Calculated properties

Compound  Case  Functional  Remark  Result
amorphous Al2O3 film surface with an areal OH density of 7.2/nm²  reaction [C2H2N3]H* + MoCl5 → [C2H2N3]MoCl4* + HCl at a full inhibitor layer of 1,2,4-triazole (bound by triazole + OH* → C2H2N3* + H2O; 2.7 per nm²), supercell area 1.11 nm², p_gas = 10 Pa  transition-state theory on rev-vdW-DF2//r²SCAN+rVV10  not checked against measurements; one patch of a glass that a learned potential made; the slab has a lower form; with estimated vibrations  log10 of the rate constant from the adsorbed state in s⁻¹ at 400 °C -7.7
bare TiN(100)  reaction RuCp2 → C10H9Ru* + H* (by C-H scission, on the surface's metal atoms; RuCp2 = bis(cyclopentadienyl)ruthenium) at a full inhibitor layer of butylphosphonic acid (bound by BuPO3H2 → PC4H10O3* + ½ H2; 5.6 per nm²), 1.78 nm² cell, gas at 10 Pa  transition-state theory on rev-vdW-DF2//r²SCAN+rVV10  not checked against measurements; a surface atom is drawn up, over an unknown barrier; from a constrained structure, not a true saddle; its electronic state is in doubt; with estimated vibrations  log10 of the rate constant from the adsorbed state in s⁻¹ at 250 °C -92.6
clean W(110)  reaction [CH2O]* + Ru(EtCp)2 → EtCp* + [CH2O]Ru(EtCp)* (Ru(EtCp)2 = bis(ethylcyclopentadienyl)ruthenium) at a full inhibitor layer of trimethoxy(propyl)silane (bound by Si(nPr)(OMe)3 → SiC5H13O2* + CH2O* + ½ H2; 2.0 per nm²), supercell area 1.48 nm², p_gas = 10 Pa  transition-state theory on optB88-vdW//r²SCAN+rVV10  not checked against measurements; from a constrained structure, not a true saddle; with estimated vibrations  log10 of the rate constant from the adsorbed state in s⁻¹ at 250 °C -40.8
amorphous SiO2 film surface with an areal OH density of 4.1/nm²  reaction BuNH2 → C4H10N* + H* (by N-H scission, opening one of the surface's Si-O bonds; BuNH2 = butylamine), supercell area 1.45 nm², p_gas = 10 Pa  transition-state theory on rev-vdW-DF2//r²SCAN+rVV10  this method missed its lab check on sticking probabilities; one patch of a glass that a learned potential made; the slab has a lower form; with estimated vibrations  log10 of the rate constant from the adsorbed state in s⁻¹ at 250 °C -3.0
bare Mo(110)  reaction MoO2Cl2 → MoO2Cl* + Cl* at a full inhibitor layer of butanal (bound by butanal → C4H7O* + ½ H2; 5.9 per nm²), 1.54 nm² cell, gas at 10 Pa  transition-state theory on optB88-vdW//r²SCAN+rVV10  not checked against measurements; from a constrained structure, not a true saddle; the adsorbed precursor is ionized, so this holds only at about one per cell; the inhibitors move aside, over an unknown barrier; with estimated vibrations  log10 of the rate constant from the adsorbed state in s⁻¹ at 400 °C -2.7
hydroxylated monoclinic HfO2(-111), with 2.3 terminal OH and 2.3 bridging OH per nm²  reaction HfCl4 → HfCl3* + Cl*, 1.31 nm² cell, gas at 10 Pa  transition-state theory on optB88-vdW//r²SCAN+rVV10  r2SCAN+rVV10 missed its lab check on sticking probabilities; a higher saddle may lie on the way; other bonds change too  log10 of the rate constant from the adsorbed state in s⁻¹ at 250 °C 9.1
clean Cu(111)  reaction Hf(NEtMe)4 → Hf(NEtMe)3* + NEtMe* (Hf(NEtMe)4 = tetrakis(ethylmethylamido)hafnium) at a full inhibitor layer of pyridine (bound by pyridine → C5H4N* + ½ H2; 4.7 per nm²), supercell area 1.48 nm², p_gas = 10 Pa  transition-state theory on rev-vdW-DF2//r²SCAN+rVV10  not checked against measurements; a surface atom is drawn up, over an unknown barrier; from a constrained structure, not a true saddle; with estimated vibrations  log10 of the rate constant from the adsorbed state in s⁻¹ at 250 °C -22.4
Cu2O(100) with 5.6 bridging OH per nm² (a model of copper's native oxide), carrying the product of O-H* + RuO4 → O-RuO3(OH)*  reaction RuO3(OH)* + H2 → RuHO3* + H2O, supercell area 1.43 nm², p_gas = 10 Pa  transition-state theory on optB88-vdW//r²SCAN+rVV10  not checked against measurements; a higher saddle may lie on the way; a lower path may exist; a spin crossing wasn't calculated; its electronic state is in doubt; the precursor's own reaction is doubtful; with estimated vibrations  log10 of the rate constant from the adsorbed state in s⁻¹ at 250 °C -1.7